First-principles data

CuP2O6 (C2/c) / hybrid DFT (HSE06) / theoretical least direct gap 4.61 eV
Ni(SCN)2 (C2/m) / hybrid DFT (HSE06) / theoretical least direct gap 3.18 eV
tetragonal NbCs2I4Cl2 (I4/mmm) / hybrid DFT (HSE06) / theoretical least direct gap 1.63 eV
monoclinic SnRbICl2 (P21/m) / hybrid DFT (HSE06) / theoretical least direct gap 2.72 eV / theoretical band gap with spin-orbit coupling 2.60 eV / theoretical least direct gap with spin-orbit coupling 2.60 eV
monoclinic K3BSe3 (C2/c) / r2SCAN+rVV10 / theoretical least direct gap 2.61 eV
monoclinic ReCrCa2O6 (P21/c) / hybrid DFT (HSE06) / theoretical least direct gap 1.28 eV
triclinic C10H17Cl4N3V (P-1) / r2SCAN+rVV10 / theoretical least direct gap 1.86 eV
monoclinic Dy2PmCs3Te6 (C2/m) / hybrid DFT (HSE06) (remark: 4f levels left out) / theoretical least direct gap 2.49 eV / theoretical band gap with spin-orbit coupling 1.58 eV / theoretical least direct gap with spin-orbit coupling 2.36 eV